DFT results

Compound & Symmetry & Functional & Remark & Result & experiment \\
\hline
Pt7I2Br12 & Cmce & HSE06 & - & calculated min. direct gap 0.66 eV; calculated E$_g$ (with SOC) 0.62 eV & - \\
monoclinic gallium(III) sulfide & - & r2SCAN & - & largest principal value of the r2SCAN BTE lattice thermal conductivity tensor at room temperature 10.66 W/mK & - \\
Ru$_8$Te$_{19}$Zn$_3$ & Cmc2$_1$, orthorhombic & Meep, on r2SCAN+rVV10 with the gap of HSE06 & - & wire grid polarizer contrast ratio at 365 nm 52.5 dB; wire-grid polarizer transmittance at 365 nm 56 % & - \\
Sc3ZrN3 & I-43m & G₀W₀@r2SCAN & - & excited-electron lifetime at 2 eV from one-shot GW 3.8 fs; single-shot GW inelastic MFP of excited electrons at 2 eV 0.8 nm; single-shot GW inelastic MFP of excited electrons at 5 eV 0.2 nm; hot-hole lifetime at 2 eV (G0W0) 2.1 fs; hot-hole inelastic mean free path λ$_h$ at 2 eV from one-shot GW 0.3 nm & - \\
InNNb$_3$ & Cmcm, orthorhombic & r2SCAN & - & bulk elastic modulus 172 GPa & - \\
silicon carbide & P4$_2$/mnm, tetragonal & r2SCAN & - & crystal density 3.10 g/cm³; signed distance to the hull of all other phases (positive above) 84 meV/atom; cohesive energy per atom 6.35 eV per atom & SiC (hexagonal or cubic): density = 3.217 g/cm³; SiC (phase not stated): cohesive energy = 1230 kJ/mol \\
tetragonal SiS2 & I-42d & HSE06 & - & calculated min. direct gap 4.15 eV & - \\
BeTe$_2$Zn & I$\bar{4}$2d, tetragonal & r2SCAN+rVV10 & - & formation energy -0.49 eV per atom & - \\
Mg$_8$Mn$_2$Ni$_3$O$_{13}$ & P1, triclinic & r2SCAN+U & the magnetic order is undecided & largest local moment 4.22 μB; ferromagnetic stabilization energy relative to the lowest competing magnetic order -18 meV per magnetic atom & - \\
B$_9$Cd$_2$N$_9$ & P$\bar{6}$, hexagonal & r2SCAN & - & polarised reflectance contrast ΔR at 633 nm 10 points & - \\
CuPSeTh(0001) surface & P3m1, trigonal & r2SCAN & may be polar & specific surface energy 0.39 J m⁻² & - \\
AsBeSSc & P3m1, trigonal & r2SCAN+rVV10 & - & formation energy -1.30 eV per atom & - \\